Calculated properties

Formula	Symmetry	Case	Theory	Remark	Result
NdBiO2Te	P21/m	-	r²SCAN+SOC	-	hole effective mass (harmonic mean over directions) 0.519 mₑ; maximum site-projected spin moment 2.665 μB; magnitude of the largest atomic orbital magnetic moment 0.589 μB
Fr$_{2}$CuCl$_{5}$	P4/mmm	(001) in-plane biaxial strain of +1.5%, no out-of-plane cell relaxation	hybrid DFT (HSE06)	-	theoretical band gap E$_{g}$ 0.00 eV
Ti$_{3}$V$_{2}$Cr$_{3}$	Immm	-	MACE-MPA-0 (machine-learned potential)	without LO-TO splitting	highest phonon wavenumber at q = 0 (without LO–TO splitting) 242 cm-1
Zn$_{6}$STe$_{5}$	P3m1	-	DFT (PBEsol)	-	hole effective mass (harmonic mean over directions) 0.224 mₑ
Ta$_{2}$Ru$_{5}$Co	P4/mmm	under biaxial strain of +1.5% in the (100) plane	DFT (r2SCAN)	-	lattice parameter c 7.755 Å; density ρ 13.44 g/cc; average nearest-neighbor distance ⟨d$_{NN}$⟩ 2.683 Å; shortest Ru–neighbor distance in the first coordination shell 2.669 Å; longest Ru bond length in the first coordination shell 2.790 Å; strain component in the direction normal to (100) -1.767 %
SnMoSSe3	Pm	-	BEEF-vdW	-	heat of formation -0.34 eV atom⁻¹
TiCo$_{5}$Al$_{4}$	P4/mmm	ε_[110] = +1%, uniaxial	DFT (PBEsol)	-	volume per atom 11.7 Å3/atom
BaLa$_{2}$Pt	R-3m	-	AM05	-	DOS near E$_{F}$ (about ±0.2 eV) 1.319 states/eV per atom; Fermi velocity averaged over the Fermi surface 2.142 10⁵ m/s
TiWS2Se2	P-3m1	-	r²SCAN+D3(BJ)-ATM	-	theoretical band gap E$_{g}$ 0.00 eV
Te$_{2}$Se	P6$_{3}$mc	-	r²SCAN+D3(BJ)	-	hole effective mass (harmonic mean over directions) 0.287 mₑ
ZrCoGe	Pnma	-2% uniaxial strain along [010]	DFT (r2SCAN)	-	longest Zr bond length in the first coordination shell 3.470 Å; average strain perpendicular to the loading direction 0.656 %
Mo$_{3}$Pt$_{5}$	Cmmm	-	MEAM (force field)	doubtful: it relaxed to a cell whose proportions differ from the given one's by over 8%; without LO-TO splitting	highest phonon wavenumber at q = 0 (without LO–TO splitting) 314 cm-1
YHI$_{2}$	P6$_{3}$/mmc	-	DFT-LDA	doubtful: it includes the strain energy of another functional's geometry	heat of formation -1.58 eV atom⁻¹
MnGe$_{4}$S$_{5}$	I4	ferromagnetic (001) sheets with alternating magnetization	DFT (PBEsol)	-	volume per atom 18.6 Å3/atom
C$_{22}$H$_{12}$N$_{2}$O$_{2}$S	P-1	pressure: 3 GPa	r²SCAN+D3(BJ)	-	theoretical band gap E$_{g}$ 0.78 eV
Zr$_{3}$NbAl$_{2}$C$_{2}$	P3m1	(0001) in-plane biaxial strain of +2%, no out-of-plane cell relaxation	MS2	-	theoretical band gap E$_{g}$ 0.00 eV